Simulation summary

Q: What does LAK give for I substituting for S in ZrPtSSe3 [P3m1] (1 in 4) (remark: doubtful)?
A: The electronic DOS in a window of about ±0.4 eV centered on the Fermi energy is 0.217 states/eV per atom.

Task: estimate the PBEsol result for SrRuO3 [Imma].
Answer: electronic DOS in a window of about ±0.4 eV centered on the Fermi energy 0.534 states/eV per atom, spin polarization near EF -16.49 % and largest atomic spin magnetic moment 0.948 μ_B
When SrRuO3 (perovskite, Pnma) is measured, the ordered moment is 1.4 μB (for Ru, neutron diffraction).

Q: What does r2SCAN give for layered perovskite Sr2VO4?
A: The electronic DOS in a window of about ±0.4 eV centered on the Fermi energy is 0.268 states/eV per atom, the spin polarization near EF is 93.33 % and the largest atomic spin magnetic moment is 0.784 μ_B.

Task: estimate the PBEsol result for Au2Cu [P-3m1, no. 164].
Answer: electronic DOS in a window of about ±0.4 eV centered on the Fermi energy 0.271 states/eV per atom

Task: estimate the WC result for SnSi2Ge3 [P3m1].
Answer: electronic DOS in a window of about ±0.4 eV centered on the Fermi energy 0.075 states/eV per atom

Q: What does PBEsol give for Pd substituting for Cu in Co2Cu [P2/m] (12.5% Pd)?
A: The electronic DOS in a window of about ±0.4 eV centered on the Fermi energy is 1.120 states/eV per atom, the spin polarization near EF is -68.42 %, the net spin magnetisation per cell is 26.48 μ_B and the largest atomic spin magnetic moment is 1.696 μ_B.

Q: What does GFN1-xTB (tight binding) give for a neutral Se-site vacancy (site 4 of 4) in NbW3Se8 [Pmm2, no. 25] (24-atom cell) (remark: doubtful: the average over energy may be far from the value at the Fermi level itself, and can even change the other way)?
A: The electronic DOS in a window of about ±0.4 eV centered on the Fermi energy is 0.200 states/eV per atom.

Q: What does r2SCAN give for BaAlGe [P-6m2, no. 187] (under +2.25% of biaxial strain in the (0001) plane (on the ordered crystal's own axes))?
A: The electronic DOS in a window of about ±0.4 eV centered on the Fermi energy is 0.482 states/eV per atom.

Q: What does r2SCAN give for TaTi3Si4 [Pmmm, no. 47]?
A: The electronic DOS in a window of about ±0.4 eV centered on the Fermi energy is 0.533 states/eV per atom.

Task: estimate the r2SCAN result for a neutral Tl-on-Pd antisite (site 3 of 3) in ZrAl3-type Pd3Tl [I4/mmm, no. 139] (32-atom cell).
Answer: electronic DOS in a window of about ±0.4 eV centered on the Fermi energy 0.340 states/eV per atom

Task: estimate the LDA (VWN) result for MoRu4 [P-6m2].
Answer: electronic DOS in a window of about ±0.4 eV centered on the Fermi energy 0.910 states/eV per atom

Task: estimate the PBEsol result for Sb substituting for Si in PbSiGe2 [P-4m2] (1 in 8).
Answer: electronic DOS in a window of about ±0.4 eV centered on the Fermi energy 0.178 states/eV per atom

Q: What does PBEsol give for Ta3Mo3N4 [P4mm, no. 99]?
A: The electronic DOS in a window of about ±0.4 eV centered on the Fermi energy is 0.334 states/eV per atom.

Q: What does optB88-vdW give for Nb6BC3 [C2, no. 5]?
A: The electronic DOS in a window of about ±0.4 eV centered on the Fermi energy is 0.420 states/eV per atom.

Task: estimate the rev-vdW-DF2 result for GeSi9C2 [P1].
Answer: electronic DOS in a window of about ±0.4 eV centered on the Fermi energy 0.115 states/eV per atom

Task: estimate the PBE result for a Hf dopant on a Nb site in Ti3NbN4 [R-3m, no. 166] (1 in 4).
Answer: electronic DOS in a window of about ±0.4 eV centered on the Fermi energy 0.386 states/eV per atom